| Compound | Symmetry | System | Functional | Remark | Isotropic ⁹¹Zr hyperfine coupling a [MHz] |
|---|---|---|---|---|---|
| monoclinic ZrO2 | P21/c | Ca on Zr's site next to Ta on Zr's site, charge -2, spin 1/2, about C1 symmetry, nucleus: Zr with 7 O at 1.98 to 2.34 Å, 3.9 Å from the atom with the most spin | PBEsol on HSE06 geometries | hardly checked against measurements for such a metal; the isotropic part is numerically unsure by about 3 MHz; the isotropic part lacks core polarization | 9.37 |
| HfZrO4 | Pc | C on O's site next to Ga on Hf's site, polar orthorhombic phase, Hf and Zr in alternate (001) planes, charge 0, spin 1/2, on the O site with 2 Hf and 1 Zr at a mean 2.11 Å, about C1 symmetry, nucleus: Zr with 7 O at 2.08 to 2.24 Å, 3.1 Å from the atom with the most spin | HSE06 | this charge is never the stable one; the isotropic part is numerically unsure by about 3 MHz; the isotropic part lacks core polarization | -15.1 |